With GGA-PBE, we obtain for Li2ScTiRh4 (R-3m) an average DOS within approximately ±0.2 eV of the Fermi level of 0.464 states/eV per atom.
Calculations on ordered HgS0.5Te0.5 (P3m1, no. 156) with PET-OMat-S (machine-learned potential) yield a volume of 32 Å^3/atom.